MoWGe$_{4}$ (#65)
functional: r2SCAN+SOC
electronic density of states near the Fermi level (within about 0.4 eV): 0.216 states/eV per atom
enthalpy of mixing ΔH$_{mix}$ from the I4/mmm end members WGe$_{2}$ and MoGe$_{2}$: -2.031 meV/atom

Ca6S5 (C2/m)
functional: N12
remark: doubtful
directionally averaged hole effective mass (harmonic mean): 2.162 m_e